First-principles data

* AlC2CuO6 in R-3, No. 148: PBEsol lattice constant a 4.574 Å, lattice constant c 14.90 Å, density 3.886 g/cm³, mean distance to the nearest neighbour 1.447 Å
* Be3ZnO3S in Pm: AM05 volume 10.0 Å³ per atom
* Ba2HfO6Zr in P4/mmm, No. 123: vdW-DF (remark: doubtful: it includes the strain energy of another functional's geometry) energy of formation -3.60 eV per atom
* high quartz (O2Si), +4.5% biaxial strain in the (0001) plane: MS2 mean electron mass 0.50 electron masses [measured: O2Si (amorphous): electron mass = 0.5 m_e (film, tunnelling effective mass, thermally grown thin oxide, Fowler-Nordheim tunnelling)]
* Mo2Nb2SSe7 in P3m1, No. 156, +1% biaxial strain in the (0001) plane: GFN1-xTB (tight binding) volume 18.8 Å³ per atom
* AlN6Sc4Y in P4mm, No. 99: PBE density of states within about 0.4 eV of the Fermi level 0.033 states/eV per atom
* AlTi in P4/nmm, No. 129: WC volume 16.1 Å³ per atom
* BaIPPb in Pmm2, No. 25: rev-vdW-DF2 (remark: without LO-TO splitting) top optical phonon 254 cm⁻¹